Computed values

When a single N-for-O substitution in an amorphous InGaZnO$_4$ model obtained by cooling at 3 K ps⁻¹ (O position with first-shell In at 2.06, 2.09, 2.10 Å in the undefected host, E$_F$ at the CB minimum, (1/2)N$_2$ and (1/2)O$_2$ as energy references) is calculated with HISS (remark: a learned potential made the glass; not checked against measurements, and a related check on crystals missed; one site in one model), the ΔE$_f$ (charge +1) is 6.52 eV and the ΔE$_f$ (charge -1) is 4.15 eV.

When SiCl adsorbed on Si-terminated TiSi(210) (axes b < c < a) is calculated with RPBE//rev-vdW-DF2 (remark: the same calculation in rev-vdW-DF2 missed its lab check), the formation energy referenced to gas-phase SiH$_4$, HCl and H$_2$ is -0.53 eV.

When CH adsorbed on Si-terminated IrSi(011) (axes b < a < c) is calculated with RPBE//rev-vdW-DF2 (remark: the same calculation in rev-vdW-DF2 missed its lab check), the formation energy with CH$_4$(g) and H$_2$(g) as reference states is 2.24 eV.

When P2 on CsCl-type RuSi(110) terminated by both Ru and Si is calculated with rev-vdW-DF2 (remark: this method missed its lab check), the formation energy with PH$_3$(g) and H$_2$(g) as reference states is -1.71 eV.